DFT results

## VNiRuIr (Pmmm)
DFT-r2SCAN results
volume: 12.7 Å³ per atom

## Ba7B4Se13 (C2/c)
r2SCAN+rVV10 shifted to the HSE06 gap results
refractive index at long wavelengths: 2.29
electronic permittivity: 5.24
refractive index at 589 nm: 2.42
birefringence at long wavelengths: 0.068
birefringence at 589 nm: 0.075
Abbe number: 12

## CaPbAc2O6 (P21/c)
DFT-r2SCAN results
nearest neighbours (Pb–O): 2.17 Å
nearest neighbours (Ca–O): 2.31 Å
nearest neighbours (Ac–O): 2.48 Å

## usovite-type Ba2CaCoFe2F14
r2SCAN+U results
formation energy: -3.35 eV per atom

## Na2GeAs2 (Ibam)
r2SCAN+rVV10 shifted to the HSE06 gap results
refractive index at 589 nm (along a): 3.14
refractive index at 589 nm (along b): 3.61
refractive index at 589 nm (along c): 3.66

## Ir2InSi2 (I4/mmm)
DFT-r2SCAN results
colour CIELAB (L*): 71
colour CIELAB (a*): 3
colour CIELAB (b*): -7
colour CIELAB (C*): 8

## Sr3Pa2PuAs6 (C2/m)
r2SCAN+rVV10 results
formation energy: -1.40 eV per atom

## CrV2Te6 (C2/m)
r2SCAN+rVV10 results
field gradient Vzz (V): 2.99 ×10²¹ V/m²
field gradient's asymmetry (V): 0.97
quadrupole coupling size (V): 3.76 MHz
highest NQR line (V): 0.723 MHz
field gradient Vzz (Cr): -1.12 ×10²¹ V/m²
field gradient's asymmetry (Cr): 0.68

## BaCu6As4 (I4/mmm)
DFT-r2SCAN results
electrons per atom (filled shells, As 4p): 4.3
band centre from the Fermi level (filled shells, As 4p): -3.47 eV

## La11Ag4Al9 (Cmmm)
DFT-r2SCAN results
field gradient Vzz (Ag): 13.5 ×10²¹ V/m²
field gradient's asymmetry (Ag): 0.46

## YMg2 (Fd-3m)
DFT-r2SCAN results
permittivity at 633 nm (ε1): -2.0
permittivity at 633 nm (ε2): 8.6

## TiIrAl (P63/mmc)
DFT-r2SCAN results
width of hyperbolic range: 0.00 eV
mean interband ε2 from 800 to 2500 nm: 48

## CaSn(SO4)2 (P-3m1)
DFT-r2SCAN results
hole mass (in the ab plane): 2.9 m_e
hole mass (along c): 11 m_e

## HfSnCl6 (P-31c)
r2SCAN+rVV10 results
electrons per atom (filled shells, Hf 5d): 2.4
electrons per atom (filled shells, Sn 5s): 2.0
band centre from the valence band top (filled shells, Sn 5s): -4.23 eV
electrons per atom (filled shells, Sn 5p): 1.3
electrons per atom (filled shells, Cl 3p): 5.4
band centre from the valence band top (filled shells, Cl 3p): -2.59 eV

## Mg3Ir2In3 (P-62m)
DFT-r2SCAN results
permittivity at 633 nm (ε1): -15
permittivity at 633 nm (ε2): 14

## Rb4TlY3O8 (R-3m)
DFT-r2SCAN results
mean electron effective mass: 0.40 electron masses

## Na2Sr3PbO6 (C2/m)
DFT-r2SCAN results
electron density of states mass: 0.44 m_e
effective density of conduction states at 300 K: 7.4e+18 per cm³
distance to the next conduction band: 4.43 eV
hole mass: 3.7 m_e
hole density of states mass: 9.3 m_e
effective density of valence states at 300 K: 7.1e+20 per cm³

## Na2CdBr4 (Cmmm)
r2SCAN+rVV10 results
shear modulus: 11.3 GPa
Young's modulus: 28.0 GPa
Poisson ratio: 0.24
density: 4.01 g/cm³
hydrostatic bulk modulus: 17.8 GPa
universal anisotropy index: 0.35

## Li2MnH5 (Pmn21)
r2SCAN shifted to the HSE06 gap results
computed onset above band gap: 0.04 eV
onset of direct absorption at 10 per μm: 1.52 eV
direct absorption at 589 nm: 38 per μm
efficiency of an ideal solar cell 0.5 μm thick by direct absorption: 30.9 %

## Au3SnSb2 (I4/mmm)
DFT-r2SCAN results
colour CIELAB (L*): 92
colour CIELAB (a*): 0.00
colour CIELAB (b*): 0.00
colour CIELAB (C*): 0.00

## CaMg14VO16 (Pmmm)
r2SCAN+U results
field gradient Vzz (Ca): -3.69 ×10²¹ V/m²
field gradient's asymmetry (Ca): 0.39
quadrupole coupling size (Ca): 3.64 MHz
highest NQR line (Ca): 0.768 MHz
field gradient Vzz (V): -4.04 ×10²¹ V/m²
field gradient's asymmetry (V): 0.32

## Na2CdGeF8 (Cmmm)
r2SCAN shifted to the HSE06 gap results
onset of direct absorption at 1 per μm: 7.12 eV
computed onset above band gap: 0.80 eV
onset of direct absorption at 10 per μm: 7.86 eV
direct absorption at 589 nm: 0.00 per μm
efficiency of an ideal solar cell 0.5 μm thick by direct absorption: 0.0 %

## Ca2MnP2 (Ibam)
DFT-r2SCAN results
distance to the next valence band of its spin: 0.07 eV

## MnCoGe (P-62m)
DFT-r2SCAN results
elastic constant (C11): 239 GPa
elastic constant (C12): 99.7 GPa
elastic constant (C13): 122 GPa
elastic constant (C33): 154 GPa
elastic constant (C44): 81.2 GPa

## SrScAu (P4/nmm)
DFT-r2SCAN results
mean Bader basin volume (Sr): 23.6 Å³
mean Bader basin volume (Sc): 13.7 Å³
mean Bader basin volume (Au): 48.5 Å³

## Sc9Sn3C2 (P-3m1)
DFT-r2SCAN results
bulk modulus: 89 GPa

## La2Pt2Au3 (C2/m)
DFT-r2SCAN results
remark: metallic, and in good metals electrons carry most of the heat
bulk over shear modulus: 4.14
longitudinal sound speed: 3.22 km/s
transverse sound speed: 1.38 km/s
mean sound speed: 1.56 km/s
Debye temperature: 165 K
minimum lattice thermal conductivity: 0.42 W/(m K)

## Mg2NiIr3Si4 (P-4m2)
DFT-r2SCAN results
states at the Fermi level: 0.37 per eV per atom

## Ba3Mg4Ga4 (Immm)
DFT-r2SCAN results
electrons per atom (filled shells, Ba 5p): 6.0
band centre from the Fermi level (filled shells, Ba 5p): -13.60 eV
electrons per atom (filled shells, Ga 4s): 1.6
band centre from the Fermi level (filled shells, Ga 4s): -5.73 eV
electrons per atom (filled shells, Ga 4p): 3.3
band centre from the Fermi level (filled shells, Ga 4p): -1.25 eV

## FrMoF6 (Immm)
r2SCAN+U results
magnetisation: 0.047 T

## Ba2MnScSe5 (Cmc21)
DFT-HSE06 results
computed gap of one spin: 2.50 eV

## Sr6P3O2 (I4/mmm)
r2SCAN+rVV10 results
formation energy: -1.85 eV per atom